DFT results

We ran DFT (PBEsol) on the In3IrCa3Ge2(10-10) surface (P-62m) (thickness t = 6.3 Å) and found that its surface energy per unit area is 1.01 J/m2.
We ran rMS-RPBEl on Ta incorporated on the Zr sublattice in Al3Au2RhZrHf2 (Amm2) (1/4 substitution) and found that its D(E) averaged from about 0.4 eV below to about 0.4 eV above E_F is 0.499 states/eV per atom.
We ran HISS on the (010) surface of Ga3Al2NP4 (Cm) (7.5 Å film) (remark: doubtful: it includes the strain energy of another functional's geometry) and found that its surface energy per unit area is 0.88 J/m2.
We ran DFT (LDA) on Ti incorporated on the In sublattice in In2S3 (R-3c) (1/16 substitution) and found that its net spin magnetization integrated over the cell is 0.926 Bohr magnetons and its maximum spin magnetic moment on a single atom is 0.760 Bohr magnetons.
We ran BEEF-vdW on Sn incorporated on the In sublattice in In2Cu3Pd3 (Pmmm) (1/8 substitution) and found that its D(E) averaged from about 0.4 eV below to about 0.4 eV above E_F is 0.361 states/eV per atom.
We ran DFT (LDA) on the LaCN2F(100) surface (Cmcm) (thickness t = 7.7 Å) and found that its conduction band minimum below the vacuum level is 2.35 eV.
When RhTi2S4 (C2/m) is calculated with PET-MAD-S 1.6 (machine-learned potential), the E_f is -1.37 eV atom⁻¹.
When K2Na2Zn3CdBi2Sb2 (Cm) is calculated with PET-OMat-S (machine-learned potential), the average volume per atom is 30.8 Å³/atom.
We ran hybrid DFT (HSE06) on the AuPtW(100) surface (P4/nmm) (thickness t = 9.7 Å) and found that its D(E) averaged from about 0.2 eV below to about 0.2 eV above E_F is 0.453 states/eV per atom.
When a neutral W vacancy (next to 6 Ta and 2 W) in Ta3W5 (Im-3m) (32-atom cell) is calculated with hybrid DFT (HSE06), the D(E) averaged from about 0.4 eV below to about 0.4 eV above E_F is 0.528 states/eV per atom.
When a neutral Al vacancy (site 2 of 2) in In4GaAl2As7 (R3m) (42-atom cell) is calculated with hybrid DFT (HSE06) (remark: doubtful), the net spin magnetization integrated over the cell is 0.500 Bohr magnetons and the maximum spin magnetic moment on a single atom is 0.093 Bohr magnetons.
When Rh3ZrB (Pm-3m) is calculated with PBEsol+DMFT, the largest screened d-shell local moment in the paramagnetic phase is 0.000 Bohr magnetons and the largest instantaneous d-shell magnetic moment is 1.211 Bohr magnetons.
When the Al4AuPdY2(010) surface (Amm2) (thickness t = 10.9 Å) is calculated with hybrid DFT (HSE06) (remark: doubtful: it includes the strain energy of another functional's geometry), the surface energy per unit area is 1.53 J/m2.
We ran r2SCAN+D3(BJ) on the V5Ti(100) surface (Cmmm) (thickness t = 8.6 Å) and found that its work function φ is 4.86 eV.
We ran PET-OMat-S (machine-learned potential) on a neutral P-on-Te antisite (site 2 of 2) in La4SnPTe2 (P2/m) (32-atom cell, from the pure elements) and found that its formation energy is 0.30 eV.
We ran r2SCAN+SOC on Pb incorporated on the Sn sublattice in SnAuBa (P63/mmc) (1/8 substitution) (remark: doubtful: it includes the strain energy of another functional's geometry) and found that its substitution energy E_sub is 0.23 eV.
When the CuBaAs(110) surface (I41md) (thickness t = 9.4 Å) is calculated with DFT (r2SCAN), the ionization potential (IP) is 3.24 eV.
We ran DFT (PBEsol) on the Cu2YMg(110) surface (Fm-3m) (thickness t = 9.3 Å) and found that its work function φ is 3.17 eV.
When Mn incorporated on the Cu sublattice (site 1 of 3) in Sn6Cu5Co (R-3) (1/20 substitution) is calculated with r2SCAN+rVV10, the D(E) averaged from about 0.4 eV below to about 0.4 eV above E_F is 0.423 states/eV per atom and the maximum spin magnetic moment on a single atom is 3.511 Bohr magnetons.
We ran hybrid DFT (HSE06) on a neutral Hf-on-Sc antisite in Mo4HfSc (F-43m) (24 atoms per supercell, pure elements as reference) (remark: doubtful: it includes the strain energy of another functional's geometry) and found that its formation energy is -0.66 eV.
We ran PET-MAD-S 1.6 (machine-learned potential) on a neutral Pt vacancy (site 2 of 3) in Sr2Pt4GaAl3 (P-4m2) (30-atom cell, from the pure elements) and found that its formation energy is 1.90 eV.
When ordered CdS0.5Se0.5 (I-42d) is calculated with DFT (r2SCAN), the G_VRH is 16.10 GPa, the modulus of elasticity (Hill average) is 44.10 GPa, the elastic tensor component C11 is 68.23 GPa, the elastic tensor component C12 is 50.47 GPa, the elastic tensor component C13 is 50.56 GPa and the elastic tensor component C33 is 68.20 GPa.
When NaLi2MoO3F3 (R3) is calculated with DFT (PBEsol) (remark: doubtful), the hole effective mass (harmonic mean over directions) is 4.213 mₑ.
We ran DFT (r2SCAN) on the Pt5Mo(010) surface (Cmmm) (thickness t = 11.8 Å) and found that its surface energy per unit area is 1.79 J/m2.
We ran DFT (PBEsol) on the CrTiN(100) surface (P4/nmm) (thickness t = 7.3 Å) (remark: doubtful) and found that its surface energy per unit area is 3.29 J/m2.
We ran DFT (LDA) on the Cu2ScMg(10-10) surface (P63/mmc) (thickness t = 11.4 Å) and found that its D(E) averaged from about 0.2 eV below to about 0.2 eV above E_F is 0.760 states/eV per atom.
When a 2D sheet of Sn3S4Se2 (R3) (3-layer slab) is calculated with HSE06+D3, the avg. NN distance r_NN is 2.587 angstrom, the thickness t measured between outermost atomic centres is 15.48 angstrom and the mean interlayer spacing ⟨d⟩ is 6.224 angstrom.
When the GaAu2Mn(110) surface (Fm-3m) (thickness t = 8.9 Å) is calculated with DFT (PBEsol), the D(E) averaged from about 0.2 eV below to about 0.2 eV above E_F is 0.474 states/eV per atom, the near-E_F spin polarization is -25.52 % and the maximum spin magnetic moment on a single atom is 4.171 Bohr magnetons.
When AgCuZn2 (Imma) is calculated with SevenNet-0 (machine-learned potential), the E_f is -0.04 eV atom⁻¹.
When the In3Zn2(101) surface (P4/mbm) (thickness t = 12.6 Å) is calculated with HISS (remark: doubtful), the D(E) averaged from about 0.2 eV below to about 0.2 eV above E_F is 0.359 states/eV per atom.
When SnPbRb2GeSe4 (Cm) is calculated with hybrid DFT (HSE06), the average volume per atom is 31.8 Å³/atom.
We ran HISS on the NiWSi(001) surface (Pnma) (thickness t = 13.9 Å) and found that its D(E) averaged from about 0.2 eV below to about 0.2 eV above E_F is 0.354 states/eV per atom.